Li2Se (space group Fm-3m), on the lattice of Li2S / r2SCAN / hole mass (harmonic mean over directions): 0.560 m_e
cubic Rb2S, pressure: 2 GPa / PBEsol (remark: doubtful) / hole mass (harmonic mean over directions): 2.213 m_e
tetragonal PbTiO3 (space group P4mm), at 5 GPa / LDA / hole mass (harmonic mean over directions): 0.402 m_e
spinel Mg2SiO4, +2.4% uniaxial strain parallel to [001] / revPBE+D3(BJ) (remark: doubtful) / hole mass (harmonic mean over directions): 4.537 m_e
ZnO, pressure: 4 GPa / PBE+D3(BJ) / hole mass (harmonic mean over directions): 0.454 m_e; vs experiment: ZnO (P63mc) at ambient pressure: hole mass = 0.59 m_e (overall value)
zincblende GaN (space group F-43m) / PBE / hole mass (harmonic mean over directions): 0.361 m_e; vs experiment: GaN (wurtzite, P63mc): hole mass = 0.8 m_e
SnTiS4 (space group I-4) / PBE / hole mass (harmonic mean over directions): 1.065 m_e
AlScN2 (space group P4/mmm) / mBJ / hole mass (harmonic mean over directions): 0.381 m_e